Simulation summary

DFT (r2SCAN) gives Ba$_5$Sn$_2$O$_9$ (C2) a volume of 17 Å³ per atom.

DFT (r2SCAN) predicts that a (11-1) slab of Be$_8$(SeO$_5$)(SeO$_4$)$_7$ (P1) (remark: may be polar) has a surface energy of 0.8 J/m².